We ran r2SCAN meta-GGA on La$_{2}$AgIn$_{7}$ [P4mm, #99] and found that its mean atomic volume is 26.7 Å^3/atom.
We ran r2SCAN+rVV10 on Cu$_{2}$HfS$_{3}$ [P2$_{1}$/m, #11] and found that its hole DOS effective mass is 4.0 m₀, its effective density of states in the valence band at 300 K is 2e+20 cm^-3 and its E(VB) − E(VB−1) is 0.54 eV.
When V$_{2}$RuPt [C2/m, #12] is calculated with r2SCAN meta-GGA, the magnitude of the spin contribution to the vanadium magnetic moment in the presence of SOC is 0.40 Bohr magnetons.
We ran r2SCAN meta-GGA on TiVCP [P63mc] and found that its Bader volume averaged over Ti sites is 8.5 Å³, its Bader volume averaged over V sites is 8.4 Å³, its Bader volume averaged over C sites is 12.1 Å³ and its Bader volume averaged over P sites is 17.9 Å³.
We ran r2SCAN+rVV10 on Cs2KPb2Cl7 [I4/mmm] and found that its shortest Pb–Cl distance is 2.80 angstrom, its shortest Cs–Cl distance is 3.36 angstrom and its shortest K–Cl distance is 3.78 angstrom.
We ran r2SCAN meta-GGA on Heusler LiAg$_{2}$In [Fm$\bar{3}$m, #225] and found that its ħω_p is 8.35 eV, its root mean square (RMS) electron velocity on the Fermi surface is 13.3 ×10⁵ m/s and its ρ$_{0}$ × λ is 9.52 ×10⁻¹⁶ Ω m².
When Ca$_{2}$AuZn$_{4}$Ga$_{3}$ [P$\bar{4}$m2, #115] is calculated with r2SCAN meta-GGA, the interband part of Im ε(ω) at a photon energy of 3 eV is 11 and the interband part of Im ε(ω) at a photon energy of 5 eV is 5.8.
We ran r2SCAN meta-GGA on CaLa$_{3}$Cu$_{2}$ [Pmc2$_{1}$, #26] and found that its shortest La–Cu distance is 2.90 angstrom and its shortest Ca–Cu distance is 3.00 angstrom.
We ran r2SCAN meta-GGA on the Mössbauer hyperfine parameters of 121Sb in La$_{3}$Mg$_{2}$SbO$_{9}$ [P2$_{1}$/c, #14] and found that its isomer shift (IS) at the Sb site relative to InSb is 8.34 mm/s, its quadrupole coupling eQV_zz at the Sb site is -0.44 mm/s, its EFG V$_{zz}$ (Sb) is 1.00 ×10²¹ V/m² and its (V$_{xx}$ − V$_{yy}$)/V$_{zz}$ at the Sb site is 0.53.
When W$_{2}$MoCr [P4/mmm, #123] is calculated with r2SCAN meta-GGA, the real part of the dielectric function at 633 nm is 4.4 and the imaginary part of the dielectric constant at a wavelength of 633 nm is 25.
When Ba$_{6}$RhTe$_{2}$I$_{3}$ [C2/m, #12] is calculated with r2SCAN+rVV10, the Bader volume averaged over Ba sites is 30.9 Å³, the Bader volume averaged over Rh sites is 44.9 Å³, the Bader volume averaged over Te sites is 54.3 Å³ and the Bader volume averaged over I sites is 53.7 Å³.
We ran r2SCAN+rVV10 on RbNa$_{2}$PuI$_{6}$ [R3, #146] and found that its DOS effective mass m$_{d}$* of the conduction band is 16 m₀, its effective density of states for electrons at T = 300 K is 1.6e+21 cm^-3, its energy separation to the next conduction band of the same spin is 0.01 eV, its energy separation to the opposite-spin conduction band minimum is 1.72 eV, its hole DOS effective mass is 19 m₀ and its effective density of states in the valence band at 300 K is 2.1e+21 cm^-3.
When W$_{2}$Co$_{5}$Rh [Amm2, #38] is calculated with r2SCAN meta-GGA, the ħω_p is 2.19 eV, the root mean square (RMS) electron velocity on the Fermi surface is 1.97 ×10⁵ m/s, the ρ$_{0}$ × λ is 22.4 ×10⁻¹⁶ Ω m², the minimum plasma energy ħω_p is 2.01 eV, the maximum plasma frequency is 2.31 eV and the ρλ product along the best axis is 19.5 ×10⁻¹⁶ Ω m².
When Mn$_{7}$(HPO$_{4}$)$_{4}$(PO$_{4}$)$_{2}$ [P$\bar{1}$, #2] is calculated with r2SCAN+U, the electron occupation of the 3d subshell per manganese atom is 5.2, the Mn 3d-band center vs. VBM (occupied states) is -2.44 eV, the electron occupation of the 1s subshell per hydrogen atom is 0.4, the H 1s-band center vs. VBM (occupied states) is -9.26 eV, the electron occupation of the 3p subshell per phosphorus atom is 1.1 and the P 3p-band center vs. VBM (occupied states) is -6.68 eV.
We ran r2SCAN meta-GGA on GaAl$_{2}$N$_{3}$ [Cc, #9] and found that its effective mass of conduction electrons along a direction inclined 32° to the reciprocal lattice vector a* is 0.29 m₀, its electron effective mass along [010] is 0.29 m₀ and its electron effective mass m$_{e}$* at 32° from c is 0.30 m₀.
When RhPdSi [F$\bar{4}$3m, #216] is calculated with r2SCAN meta-GGA, the unscreened plasma energy of the conduction electrons is 6.38 eV, the lowest bulk plasmon energy is 13.79 eV, the plasmonic FOM (−Re ε/Im ε) at 633 nm is 0.23, the solar-weighted absorptance of an optically thick sample is 39 %, the daylight transmission at 10 nm thickness is 27 % and the mean ε2 over 800–2500 nm (interband only, no Drude term) is 15.
When MnS$_{2}$O$_{6}$F$_{2}$ [P$\bar{3}$, #147] is calculated with r2SCAN + SOC, the magnetocrystalline anisotropy K is 0.028 MJ/m³ and the MAE is 0.026 meV per magnetic atom.
We ran r2SCAN meta-GGA on Ba$_{2}$RhAuGe [P4/nmm, #129] and found that its ħω_p is 1.65 eV, its root mean square (RMS) electron velocity on the Fermi surface is 2.05 ×10⁵ m/s, its ρ$_{0}$ × λ is 41.6 ×10⁻¹⁶ Ω m², its minimum plasma energy ħω_p is 1.43 eV, its maximum plasma frequency is 1.75 eV and its ρλ product along the best axis is 38.5 ×10⁻¹⁶ Ω m².
We ran r2SCAN+rVV10 on Sr$_{3}$Ca$_{3}$As$_{4}$P$_{2}$ [P$\bar{6}$2m, #189] and found that its effective mass of holes in the a–b plane is 0.72 m₀ and its hole effective mass along the c axis is 0.42 m₀.
We ran r2SCAN meta-GGA on Ca3ZnGa3 [C2/m] and found that its reflectance (λ = 450 nm) is 46 %, its reflectance (λ = 550 nm) is 57 %, its reflectance (λ = 633 nm) is 58 % and its reflectance (λ = 650 nm) is 58 %.
When C$_{26}$H$_{38}$N$_{2}$ [P$\bar{1}$, #2] is calculated with r2SCAN + SOC, the spin-orbit-induced spin splitting in the valence band is 0.00 meV, the linear-in-k valence-band spin-splitting parameter is 0.00 eV Å, the CB spin splitting is 0.00 meV and the coefficient α of the linear-in-k spin splitting in the conduction band is 0.00 eV Å.
We ran r2SCAN meta-GGA on Pt$_{9}$ZnGa$_{2}$ [P4/mmm, #123] and found that its electron occupation of the 4p subshell per gallium atom is 2.1 and its occupied Ga 4p band center relative to the Fermi level is -4.97 eV.
When ScHfNiIr [F$\bar{4}$3m, #216] is calculated with r2SCAN meta-GGA, the unscreened plasma energy of the conduction electrons is 3.73 eV, the lowest bulk plasmon energy is 13.36 eV, the plasmonic FOM (−Re ε/Im ε) at 633 nm is 0.06, the solar-weighted absorptance of an optically thick sample is 45 %, the daylight transmission at 10 nm thickness is 43 % and the mean ε2 over 800–2500 nm (interband only, no Drude term) is 39.
We ran r2SCAN meta-GGA on AuIrSe$_{4}$ [P2/m, #10] and found that its effective mass of holes at an angle of 8° to [10$\bar{1}$] is 0.46 m₀, its effective hole mass parallel to b is 0.48 m₀ and its effective mass of holes at 26° to the bc-plane normal is 3.1 m₀.